Computed values

Q: What does MS0 give for TiNb3C2N2 [I4/mmm]?
A: The DOS near EF (about ±0.4 eV) is 0.397 states/eV per atom.

Task: estimate the PET-OMat-S (machine-learned potential) result for Mo_{Ta} (q = 0) (site 3 of 4) in tantalum niobium molybdenum carbide Ta4NbMo2C7 [Cm] (42-atom supercell, referenced to the pure elements).
Answer: formation enthalpy 1.4 eV

Task: estimate the GGA-PBEsol result for the (110) face of hafnium vanadium nitride Hf4VN4 [I4/m] (9.8 Å thick film).
Answer: work function Φ 3.0 eV

Q: What does r²SCAN give for Al_{Si} (site 2 of 3) in ordered Ge0.125Si0.875 [I-42m] (1 out of 28)?
A: The substitution energy E_sub is 0.9 eV.